{"formula": "amorphous InGaZnO₄ quenched at 3 K/ps", "case": "In atom (neighbours O at 2.03, 2.11 and 2.18 Å; H at 1.77 Å; nearest metal In at 3.06 Å; 1.77 Å from the defect) at an O vacancy holding one H (charge 0; as H on metal; the missing O was bonded to 3 In; nearest metals In at 2.1 Å, In at 2.1 Å, In at 2.2 Å, Zn at 2.9 Å and Ga at 3.5 Å)", "xc": "r2SCAN", "remark": "a learned potential made the glass; it may ionize in a larger cell; this form is never the stable one in HSE06", "s-orbital spin population in the atom's PAW sphere [electrons]": 0.014, "p-electron spin moment of the atom within its PAW sphere [electrons]": 0.026, "d-projected spin population within the atomic PAW sphere [electrons]": 0.010}
{"formula": "amorphous GaZnO_x (Ga/Zn = 5/1)", "case": "Zn atom (neighbours O at 1.92, 1.92, 2.01 and 2.14 Å; H at 1.86 Å; nearest metal Ga at 2.88 Å; 1.86 Å from the defect) at interstitial H (charge 0; as H on metal; nearest metals Zn at 1.9 Å, Ga at 1.9 Å, Ga at 2.2 Å, Ga at 2.9 Å and Zn at 2.9 Å)", "xc": "r2SCAN", "remark": "a learned potential made the glass; this form is never the stable one in HSE06", "s-orbital spin population in the atom's PAW sphere [electrons]": -0.005, "p-electron spin moment of the atom within its PAW sphere [electrons]": -0.002, "d-projected spin population within the atomic PAW sphere [electrons]": 0.041}